{"formula": "cubic Co2FeSi", "sg": "Fm-3m", "case": "Ga dopant on a Si site (Ga_Si), substitution level 1/8", "xc": "LDA", "net spin magnetic moment per cell [Bohr magnetons]": 40.22, "largest on-site spin moment [Bohr magnetons]": 2.577}